Computed values

When MnFe3Co3Pt (Pmm2, No. 25) (under biaxial strain of +2.4% in the (010) plane) is calculated with DFT (PBEsol), the average volume per atom is 11.9 Å³/atom.

We ran PET-OMat-S (machine-learned potential) on NiAgAs (F-43m) and found that its average volume per atom is 16.8 Å³/atom.

We ran optB88-vdW on NbHf2Te3SSe2 (Cm, No. 8) and found that its E_f is -1.03 eV atom⁻¹.

We ran DFT (PBEsol) on MnFe14Si (Cmmm, No. 65) (+2.25% axial strain in the [100] direction) and found that its magnetic moment is 1.83 Bohr magnetons per atom.